First-principles data

Mg2GeSiO6 (Cc) / r2SCAN meta-GGA / hole mass (harmonic mean over directions): 3.746 m_e